Within RPBE, self-diffusion in the rhodium crystal lattice (remark: the same calculation in r2SCAN missed its lab check) is found to have a migration barrier of the Rh vacancy of 1.74 eV and a migration barrier of the Rh self-interstitial of 0.20 eV.
Within RPBE, Rh self-diffusion along the coincidence interface of Rh(111) with TiN(001) (16:11 coincidence cell, rotation angle 4.3°, TiN strained by 2.4% and -0.8%) (remark: the same calculation in r2SCAN missed its lab check; an idealized interface) is found to have a migration barrier of the Rh vacancy (along [-101]) of 0.91 eV, a migration barrier of the Rh vacancy (along [1-21]) of 0.91 eV, a migration barrier of the Rh self-interstitial (along [-101]) of 0.78 eV and a migration barrier of the Rh self-interstitial (along [1-21]) of 0.78 eV.
Rh self-diffusion along the coincidence interface of Rh(111) with Ta-terminated WC-type TaN(0001) (matched at 16:13 surface cells, rotated by 13.9°, TaN strained by 1.5% and 1.5%) was studied in PBEsol (remark: the same calculation in r2SCAN missed its lab check; an idealized interface), where its migration barrier of the Rh vacancy (along [-101]) equals 1.59 eV, its migration barrier of the Rh vacancy (along [1-21]) equals 1.59 eV, its migration barrier of the Rh self-interstitial (along [-101]) equals 1.25 eV and its migration barrier of the Rh self-interstitial (along [1-21]) equals 1.25 eV.
Rh self-diffusion along the coincidence interface of Rh(111) with Al-terminated α-Al2O3(0001) (matched at 3:1 surface cells, rotated by 30°, Al2O3 strained by -2.2% and -2.2%) was studied in RPBE (remark: the same calculation in r2SCAN missed its lab check; an idealized interface; the cell's two interfaces act on each other across the thin layer), where its migration barrier of the Rh vacancy (along [-101]) equals 1.46 eV, its migration barrier of the Rh vacancy (along [1-21]) equals 1.46 eV, its migration barrier of the Rh self-interstitial (along [-101]) equals 1.32 eV and its migration barrier of the Rh self-interstitial (along [1-21]) equals 1.32 eV.